Calculated properties

diamond cubic Si (Fd-3m, #227), Cl_i-C_Si complex, charge -1, atom: Cl with 1 Si at 2.04 Å and 1 C at 2.49 Å, part of the defect by r2SCAN ΔSCF (remark: such values missed their lab check, which had only other elements; one k-point can split like atoms by about 0.3 eV) => core-level Cl 2p binding-energy shift (relative to interstitial Cl at charge +1) -1.91 eV, initial-state part of the Cl 2p shift (relative to interstitial Cl at charge +1) -1.99 eV, final-state (screening) part of the Cl 2p shift (relative to interstitial Cl at charge +1) 0.08 eV